Calculated properties

With r²SCAN+rVV10, we obtain for Ge3MoO6 [C2/c] a net moment of 0.00 μB/atom.
With r²SCAN+U, we obtain for monoclinic CrMnF5 [C2/c, No. 15] (remark: the magnetic order is undecided) a net moment of 1.14 μB/atom.
With r²SCAN, we obtain for monoclinic RuLi2O3 [C2/m, No. 12] (remark: the magnetic order is undecided) a net moment of 0.33 μB/atom.
Calculations on KCuSn2 [Cmcm] with r²SCAN yield a net moment of 0.00 μB/atom.
Calculations on orthorhombic Ti3SiN [Cmcm, No. 63] with r²SCAN yield a net moment of 0.00 μB/atom.
Calculations on orthorhombic Zn2AgBO4 [Pmn2_1, No. 31] with r²SCAN yield a net moment of 0.00 μB/atom.
Calculations on tetragonal FeCuLuBaO5 [P4mm, No. 99] with r²SCAN yield a net moment of 0.00 μB/atom.
With r²SCAN, we obtain for Ta3S2 [Aem2] a net moment of 0.00 μB/atom.
Calculations on monoclinic VB2O4 [C2/c, No. 15] with r²SCAN+U yield a net moment of 0.00 μB/atom.
With r²SCAN, we obtain for orthorhombic Ru2PrSiC [Cmcm, No. 63] (remark: 4f moments left out) a net moment of 0.00 μB/atom.
With r²SCAN+rVV10, we obtain for La3Si2 [P4/mbm] (remark: the magnetic order is undecided) a net moment of 0.15 μB/atom.
Calculations on orthorhombic Al2ZnGeN4 [Pmn2_1, No. 31] with r²SCAN+D4 yield a net moment of 0.00 μB/atom.
Calculations on triclinic Bi2Na4O5 [P-1, No. 2] with r²SCAN yield a net moment of 0.00 μB/atom.
With r²SCAN+rVV10, we obtain for BaMgCl4 [I41/a] a net moment of 0.00 μB/atom.
Calculations on tetragonal Ba5Sb3O [I4/mcm, No. 140] with r²SCAN yield a net moment of 0.00 μB/atom.
With r²SCAN, we obtain for monoclinic Ta3NdO9 [P2_1/m, No. 11] (remark: 4f moments left out) a net moment of 0.00 μB/atom.
With r²SCAN+rVV10, we obtain for monoclinic SiSeS [C2/m, No. 12] a net moment of 0.00 μB/atom.
Calculations on trigonal UGa2O6 [P-31m, No. 162] with r²SCAN+U yield a net moment of 0.00 μB/atom.
Calculations on olivine-type SnCa2S4 with HSE06 yield a net moment of 0.00 μB/atom.
With r²SCAN, we obtain for Sc10Tl3Sb3 [P-62m] (remark: the magnetic order is undecided) a net moment of 0.09 μB/atom.
With r²SCAN+rVV10, we obtain for triclinic ZnCu2SiTe3S [P1, No. 1] a net moment of 0.00 μB/atom.
With r²SCAN, we obtain for tetragonal Sn2GaLa5 [I4/mcm, No. 140] a net moment of 0.34 μB/atom.
With r²SCAN, we obtain for tetragonal Ni5Fe7 [P4/mmm, No. 123] a net moment of 1.92 μB/atom.
With r²SCANh, we obtain for orthorhombic BaTe2O6 [Cmcm, No. 63] a net moment of 0.00 μB/atom.